First-principles data

With r²SCAN, we obtain for Sr2MgGa2 [C2/m] a B0 of 32 GPa.

Calculations on Ca₉Ge₃N₂ [P3̄m1, No. 164] with r²SCAN yield a formation energy from the elements of -0.81 eV/atom.

With r²SCAN, we obtain for Cs2MgZn3F12 [R-3m] an electric field gradient Vzz at Cs of 0.15 ×10²¹ V/m², an asymmetry parameter η of the Cs EFG tensor of 0.00, a magnitude of CQ(Cs) of 0.012 MHz, a highest Cs NQR frequency of 0.003 MHz, an electric field gradient Vzz at Mg of 0.34 ×10²¹ V/m² and an asymmetry parameter η of the Mg EFG tensor of 0.00.

With HSE, we obtain for HoAuO₃ (holmium gold oxide) [P2₁/m, No. 11] (remark: 4f levels left out) a theoretical band-gap energy of 2.60 eV.

With r²SCAN + SOC, we obtain for Ca2(BO3)Cl [P21/c] a spin-splitting energy ΔE (VB) of 0.00 meV, a valence-band linear Rashba/Dresselhaus spin-splitting coefficient of 0.00 eV Å, a conduction-band spin splitting Δc of 0.00 meV and a SOC-induced spin-splitting parameter α (conduction band) of 0.00 eV Å.

With HSE, we obtain for Ca₆N₃Br₂Cl [P3̄m1, No. 164] a theoretical band-gap energy of 3.54 eV.

With r²SCAN, we obtain for Sn₂Mo₁₅S₁₉ (tin molybdenum sulfide) [P6₃/m, No. 176] a DOS(EF) (with SOC) of 0.42 per eV per atom.

With HSE, we obtain for YBr2F [Immm] a theoretical band-gap energy of 4.76 eV.